We ran PBEsol on neutral V_Hf (site 1 of 2) in Ni4Hf3As4 (Fmm2) (33-atom cell) (remark: doubtful) and found that its total spin moment ms of the cell is 0.127 Bohr magnetons and its largest atomic spin magnetic moment is 0.028 Bohr magnetons.
We ran HSE06 on a (100)-oriented surface of ordered MgSn0.5Si0.5As2 (I-4) (6.0 Å film) and found that its average nearest-neighbor distance ⟨dNN⟩ is 2.492 Å, its z_max − z_min of the slab's atomic positions is 5.971 Å and its min. internuclear distance is 2.351 Å.
We ran TASK on Mg4CsAs3 (P4/mmm) and found that its theoretical maximum gap around the Fermi energy is 2.276 eV and its theoretical electronic gap between occupied and empty levels is 2.276 eV.
We ran HSE06 on Ti substituting for Sc in ScRhZn4 (F-43m) (1 in 4) (remark: doubtful: the moment doesn't fit the electron count, so bands are partly filled on this k-mesh) and found that its theoretical electronic gap between occupied and empty levels is 0.000 eV, its total spin moment ms of the cell is 1.748 Bohr magnetons and its largest atomic spin magnetic moment is 1.238 Bohr magnetons.
When the (10-11) surface of Ag3Te (P63/mmc) (10.6 Å film) is calculated with PET-MAD-S 1.6 (machine-learned potential), the surface energy σ is 0.3 J m-2.
We ran HSE06 on neutral V_In (4-fold site) in ordered Mg0.5Cd0.5In2O4 (C2/m) (28-atom cell, from the pure elements) (remark: doubtful: it includes the strain energy of another functional's geometry) and found that its formation energy is 8.6 eV.
When Fe substituting for Si (site 1 of 2) in Y2Si2O7 (P21/m) (1 in 8) is calculated with r2SCAN+rVV10, the theoretical electronic gap between occupied and empty levels is 1.240 eV.
When ordered Cd0.25Hg0.25Zn0.5Te (I-4) is calculated with SCAN+rVV10, the directionally averaged hole effective mass (harmonic mean) is 0.135 m0 and the HgZnTe2–CdZnTe2 mixing energy (I-42d endmembers as reference) is 0.966 meV atom⁻¹.
When MnBeSe2 (P-4m2) is calculated with PBEsol+DMFT, the maximum dynamically screened moment of a d shell in the paramagnetic state is 4.798 Bohr magnetons and the maximum equal-time d-shell moment is 4.819 Bohr magnetons.
We ran HISS+SOC on a film with its surfaces parallel to the (110) planes of ZnIrMg (about 9 Å thick, with In for the outermost Mg) and found that its theoretical bandgap is 0.0 eV.
When neutral F_i in Na2KP (Pmmn) (32-atom cell) is calculated with optB88-vdW (remark: doubtful), the total spin moment ms of the cell is 0.001 Bohr magnetons and the largest atomic spin magnetic moment is 0.001 Bohr magnetons.
When Cu2CaGeS4 (I-42m) is calculated with PET-OMat-S+D3(BJ) (machine-learned potential) (remark: without LO-TO splitting), the top zone-centre optical mode is 398 cm^-1.
When Al_Ge in copper germanium selenide (Cu2GeSe3) (P31m) (1 in 6) is calculated with r2SCAN, the lattice parameter along the a axis is 6.802 Å, the c-axis lattice parameter is 6.491 Å, the mean dopant–neighbour distance over the 4 closest atoms is 2.437 Å and the lattice volume change on a per-atom basis is -0.595 %.
We ran HSE06 on Zn_Mg in NiSc2Mg (P4/mmm) (1 in 8) and found that its electronic density of states near the Fermi level (within about 0.4 eV) is 0.534 states/eV per atom.
When a freestanding sheet of SbVS4 (P2/m) (1 layer) is calculated with r2SCAN+D3(BJ) (remark: doubtful), the electronic density of states near the Fermi level (within about 0.2 eV) is 0.338 states/eV per atom.
When the (100) surface of arsenopyrite-type RhP2 (P21/c) (5.3 Å film) is calculated with HSE06 (remark: doubtful), the work function φ is 5.1 eV.
We ran HISS on rock-salt ZrN (Fm-3m) and found that its electronic density of states near the Fermi level (within about 0.4 eV) is 0.253 states/eV per atom.
We ran PBEsol on a film with its surfaces parallel to the (010) planes of YBa2S3 (about 13 Å thick (on the ordered crystal's own axes), with O for the outermost S) and found that its electronic density of states near the Fermi level (within about 0.2 eV) is 0.590 states/eV per atom.
When a (100)-oriented surface of Ga3NP2 (I-4m2) (5.5 Å film) is calculated with HSEsol, the theoretical smallest valence-to-conduction band gap at the same k-point is 1.198 eV.
When a (110)-oriented surface of MoW2Ge2Si4 (I4mm) (6.9 Å film) is calculated with HSE06, the theoretical bandgap is 0.0 eV.
When a (010) film of MoPt5 (about 12 Å thick, with Au for the outermost Pt) is calculated with HSE06, the electronic density of states near the Fermi level (within about 0.2 eV) is 0.393 states/eV per atom.
When a freestanding sheet of Mo2WS3Te3 (Cm) (1 layer) is calculated with optPBE-vdW (remark: doubtful), the conduction band minimum below the vacuum level is 4.9 eV.
We ran HSE06 on Pt4Co (I4/mmm) and found that its electronic density of states near the Fermi level (within about 0.4 eV) is 0.619 states/eV per atom, its degree of spin polarisation around EF is -17.57 % and its largest atomic spin magnetic moment is 2.392 Bohr magnetons.
We ran HSE06 on AlCu2Ba (C2/m) and found that its theoretical bandgap is 0.0 eV.